Calculated properties

## In$_3$Pd$_2$ (space group P-3m1, #164), -1% uniaxial strain along [11-20]
r2SCAN results
remark: doubtful: the k-mesh, or the interpolation on it, may be too coarse
lattice constant a: 4.552 Å
lattice constant c: 5.587 Å
experiment: unstrained In3Pd2 (D5_13, P-3m1): a = 4.52, c = 5.49 Å

## vacancy-ordered double perovskite Cs2HfBr6 (space group Fm-3m)
PET-OMat-S (machine-learned potential) results
lowest optical phonon at the zone centre (negative if imaginary): 19.78 cm⁻¹

## IrAlLi$_2$O$_4$ (space group P2/m, #10)
r2SCAN results
lowest optical phonon at the zone centre (negative if imaginary): 130.9 cm⁻¹

## InGa4PAs4 (space group R3m), +1.5% biaxial strain in the (0001) plane
r²SCAN+D4 results
theoretical band gap: 0.54 eV

## Mo$_2$Ta$_2$Nb$_3$ (space group R-3m, #166)
PBEsol results
remark: without LO-TO splitting
highest zone-center phonon: 231 cm-1

## InBiSb$_2$Se$_6$ (space group Imm2, #44)
HISS results
remark: doubtful: this method may have relaxed the cell to another structure than the given one
density of states within about 0.2 eV of the Fermi level: 0.265 states/eV per atom

## BiGa$_2$Rh$_4$V$_4$Sb (space group I-4, #82)
HSE06 results
lowest optical phonon at the zone centre (negative if imaginary): 83.12 cm⁻¹

## Mg2PbSiBi4 (space group I-4)
PET-OMat-S (machine-learned potential) results
remark: without LO-TO splitting
highest zone-center phonon: 280 cm-1

## HfLaAs$_2$ (space group R-3m, #166)
r²SCAN+rVV10 results
density of states within about 0.2 eV of the Fermi level: 0.380 states/eV per atom
mean Fermi velocity: 6.369 10⁵ m/s
Drude plasma energy (mean over directions): 4.502 eV
Drude plasma energy (in the basal plane): 4.554 eV
Drude plasma energy (along c): 4.396 eV
resistivity times mean free path, ρλ (mean over directions): 17.20 10⁻¹⁶ Ω m²

## SbTaO4 (space group Cmc21)
r²SCAN+D3(BJ)-ATM results
electron effective mass: 1.35 m_e

## YInNa$_2$I$_6$ (space group R3, #146)
PBEsol results
electron effective mass: 0.88 m_e

## Y$_4$AsP$_2$Se (space group P2/m, #10)
rVV10 results
density of states within about 0.2 eV of the Fermi level: 0.229 states/eV per atom